With DFT (r2SCAN), we obtain for Be2PN3 (Cmc21) a V/N of 7.8 Å³ per atom.